Computed values

At the WC level, a neutral Cs vacancy in CsCO3 (R-3c) (40-atom cell) (remark: doubtful: the moment doesn't fit the electron count, so bands are partly filled on this k-mesh) shows a net magnetic moment of the simulation cell (spin only) of 3.298 μB and a maximum local spin moment of 0.188 μB.

According to BEEF-vdW, the (010) surface of IrSi (P21/c) (6.8 Å film) has a D(E) averaged from about 0.2 eV below to about 0.2 eV above E_F of 0.321 states/eV per atom.

According to SevenNet-l3i5 (machine-learned potential), monoclinic Au3O4 (P2_1/c) has an atomic volume of 14.7 Å3/atom.

At the DFT-r2SCAN level, a (11-20)-oriented trigonal CaSnTeO6 surface (P312) (7.9 Å thick) shows an ionization energy of 7.16 eV.

According to PET-OMat-S (machine-learned potential), cubic Mn2CoGe (F-43m) has an atomic volume of 11.8 Å3/atom.

At the DFT-r2SCAN level, triclinic HgAl2SeTe3 (P1) shows a theoretical largest eigenvalue gap in the neighborhood of the Fermi level of 1.548 eV and a theoretical energy gap between occupied and unoccupied states of 1.548 eV.

At the DFT (LDA) level, the neutral potassium self-interstitial in hexagonal KLuO2 (P6_3/mmc) (supercell size: 32 atoms, reference: pure elements) (remark: doubtful: it includes the strain energy of another functional's geometry) shows a ΔE_f of 5.00 eV.

According to HISS, platinum replacing gold in cubic TiAu2Al (Fm-3m) (1 of 16 replaced) has a D(E) averaged from about 0.4 eV below to about 0.4 eV above E_F of 0.309 states/eV per atom.